DFT results

HSE06 predicts that neutral Ag on the Hf site (Ag_{Hf}) in HfAg3S4 (space group P-43m, No. 215) (32-atom simulation cell) has a DOS near E_F (about ±0.4 eV) of 0.591 states/eV per atom.